DFT results

| crystal | symmetry | theory | Drude plasma frequency [eV] | Fermi velocity vF (rms) [×10⁵ m/s] | ρ0 × λ [×10⁻¹⁶ Ω m²] | plasma frequency along the direction where it is lowest [eV] | highest plasma frequency ωp in any direction [eV] | resistivity–mean free path product along the best axis [×10⁻¹⁶ Ω m²] |
|---|---|---|---|---|---|---|---|---|
| Tl5Mg3Br12 | P-62m | r²SCAN+rVV10 | 1.20 | 2.26 | 87.1 | 0.88 | 1.67 | 52.6 |